formula  symmetry  case  expt.  method  result
Ag3Mg8Al3S14  P21  -  -  HSEsol  theoretical least direct gap 3.81 eV; density 2.86 g/cm³; energy above competing phases 27 meV/atom
Hf4Nb2BeP  C2  -  -  DFT (r2SCAN)  volume 18.0 Å³/atom
AuBe5  #216  -  -  the RPA on formation and cohesion (on PBEsol's orbitals)  cohesive energy by the RPA 3.29 eV per atom; formation energy by the RPA -0.09 eV per atom
IrTe6Br3  R-3c  -  -  r2SCAN+D4  volume 31.4 Å³/atom
KLaNbO5Rb  #129  -  -  DFT (r2SCAN)  density 4.62 g/cm³; cohesive energy 5.80 eV/atom
Ba2C6CaN6O6  #148  -  -  DFT (r2SCAN)  theoretical least direct gap 5.11 eV
TlLaOSe  R-3m  -  -  r2SCAN+rVV10  density 7.32 g/cm³; energy above competing phases 11 meV/atom; cohesive energy 5.33 eV/atom
MnO4Tc  #109  -  -  r2SCAN+U  density 5.68 g/cm³; energy above competing phases 22 meV/atom; states at Fermi level 0.19 per eV per atom
FLi3O  #194  -  -  hybrid DFT (HSE06)  theoretical least direct gap 6.14 eV
LuZrNi4  F-43m  -  -  DFT (r2SCAN)  net moment 0.00 μB/atom
EuGeO4H2  I-42d  -  -  DFT (r2SCAN)  energy of formation -1.93 eV/atom
CaHfN2  #194  -  -  DD-r2SCANH with spin-orbit coupling  theoretical band gap 1.80 eV
Bi2CaCd  #139  -  -  DFT (r2SCAN)  theoretical band gap 0.00 eV
H4MgTi  #123  without spin polarization  -  DFT (r2SCAN)  volume 7.7 Å³/atom
MnO4V  #109  transition: Curie  -  r2SCAN+U fit to orders, Monte Carlo  Curie temperature by the fit to orders 216 K
Cs2Mn2O11V3  #8  -  -  r2SCAN+U  density 3.50 g/cm³; energy above competing phases 82 meV/atom
hexagonal GST225  #164  -  formation enthalpy -96.16 kJ/mol (layered tetradymite-like, 298 K, silver-saturated, extrapolated from 455-505 K, EMF of galvanic cells)  DFT (PBE)  energy of formation -0.09 eV/atom
europium(II) orthophosphate (Eu3(PO4)2)  #166  -  -  DFT (PBE)  theoretical least direct gap 0.36 eV
SrAgSi3  I4mm  -  -  DFT (r2SCAN)  density 4.70 g/cm³; energy above competing phases 137 meV/atom; cohesive energy 3.92 eV/atom; states at Fermi level 0.23 per eV per atom
GaNi8Si  #83  -  -  r2SCAN+rVV10  volume 10.6 Å³/atom
BrOOs  #59  -  -  r2SCAN+D3  net moment 0.00 μB/atom
ThCr2Si2-type Co2LaSi2  -  -  -  DFT (PBE)  energy of formation -0.72 eV/atom
Fe2O9RhSr3  #123  -  -  DFT (r2SCAN)  theoretical band gap 0.00 eV
As2BaCoTc  #119  -  -  DFT (PBEsol)  energy of formation -0.62 eV/atom